Calculated properties

Task: estimate the DFT-r2SCAN result for a Ga atom (neighbours O at 1.81, 1.82, 1.86 and 1.90 Å; nearest metal Zn at 3.09 Å; 2.46 Å from the defect) at interstitial H (charge +1; as a hydroxyl; nearest metals Ga at 2.5 Å, Ga at 2.6 Å, In at 2.6 Å, Ga at 2.9 Å and Zn at 3.1 Å) in amorphous InGaZnO4 (remark: not checked against measurements; a learned potential made the glass; without the cell's charged background, about 0.2 eV higher per unit of positive charge; with the core hole its sign may differ).
Answer: initial-state Ga 1s core-level binding energy shift relative to the Ga average in the defect-free film 0.21 eV and Ga 1s binding energy shift without final-state effects, relative to the same atom in the absence of the defect 0.76 eV